{"formula": "trigonal LaLuO3 (lanthanum lutetium oxide)", "sg": "P3m1", "xc": "DFT-r2SCAN", "volume [Å³/atom]": 14.6}
{"formula": "tetragonal SnIn2S2Te2", "sg": "I-4m2", "xc": "DFT-PBE", "ρ [g/cc]": 5.587, "mean nearest-neighbour (NN) spacing [angstrom]": 2.716, "unit-cell edge length a [angstrom]": 6.132, "lattice parameter c [angstrom]": 10.55, "average of the 6 shortest interatomic distances from the In site [angstrom]": 2.954}
{"formula": "AlNbAs2Br2", "case": "isolated sheet, +1.6% biaxial strain in its plane", "xc": "DFT-r2SCAN", "theoretical E_gap [eV]": 0.74}
{"formula": "FeNi2ZnAl2", "sg": "Pm", "case": "+1% uniaxial strain along [001]", "xc": "DFT-PBE", "unit-cell edge length a [angstrom]": 6.377, "unit cell dimension b [angstrom]": 2.915, "lattice parameter c [angstrom]": 8.176, "ρ [g/cc]": 6.715, "mean nearest-neighbour (NN) spacing [angstrom]": 2.474, "minimum first-shell distance around Al [angstrom]": 2.438}
{"formula": "rhombohedral ordered ZnS0.8Se0.2", "sg": "R3m", "xc": "DFT-PBE", "theoretical E_gap [eV]": 1.55}
{"formula": "monoclinic zirconium oxide", "case": "-1.5% biaxial strain in the (010) plane, other dimensions held", "xc": "DFT-PBE", "remark": "doubtful", "hole effective mass (harmonic mean over directions) [m_0]": 3.106}
{"formula": "VTe2 (vanadium ditelluride)", "case": "isolated sheet, +1.5% uniaxial strain in its plane, at right angles to a shortest lattice vector", "xc": "DFT (LDA)", "remark": "doubtful", "density of states within about 0.2 eV of the Fermi energy [states/eV per atom]": 0.736, "spin polarisation near the Fermi level [%]": -16.13}
{"formula": "rhombohedral Sc2GaAlO6", "sg": "R3", "case": "+0.75% shear strain between [0001] and [1-100]", "xc": "DFT-PBE", "remark": "doubtful", "hole effective mass (harmonic mean over directions) [m_0]": 1.590}
{"formula": "tetragonal VNbO4", "sg": "P-4m2", "xc": "DFT-PBEsol", "remark": "doubtful", "density of states within about 0.2 eV of the Fermi energy [states/eV per atom]": 0.314, "spin polarisation near the Fermi level [%]": 85.42}
{"formula": "Ba2ScTaO6", "sg": "P4/mmm", "case": "-3.6% biaxial strain in the (001) plane, other dimensions held", "xc": "DFT-r2SCAN", "lowest zone-center optical phonon frequency (negative if imaginary) [cm⁻¹]": 99.84, "average ε_∞": 4.690, "n_∞ (orientational average)": 2.166}
{"formula": "LiGaSe2", "sg": "Ama2", "xc": "optB86b-vdW", "remark": "doubtful: it includes the strain energy of another functional's geometry", "relative energy E_rel (reference: I-42d ordering) [meV atom⁻¹]": 53.66}
{"formula": "hexagonal Mg3CuS4", "sg": "P-6m2", "xc": "DFT-PBEsol", "remark": "doubtful", "net magnetic moment μ [μB per atom]": 0.12}
{"formula": "HfZrSi4", "sg": "F222", "xc": "PET-OMAD-S (machine-learned potential)", "incompressibility [GPa]": 125}
{"formula": "rhombohedral Al2Cu3", "sg": "R-3m", "xc": "DFT-PBEsol", "theoretical E_gap [eV]": 0.00, "experiment": "Al2Cu3 (δ): band gap = 0 eV (metallic, no gap)"}
{"formula": "Rb2InVF6", "sg": "P-1", "xc": "DFT-r2SCAN", "theoretical band gap on the k-point mesh, which may exceed the true gap (0 if below 0.1 eV) [eV]": 1.10}
{"formula": "NaCsTe", "sg": "P4/nmm", "xc": "DFT-PBE", "ρ [g/cc]": 3.420, "mean nearest-neighbour (NN) spacing [angstrom]": 3.237, "unit-cell edge length a [angstrom]": 5.449, "lattice parameter c [angstrom]": 9.273, "average of the 4 shortest interatomic distances from the Cs site [angstrom]": 3.734}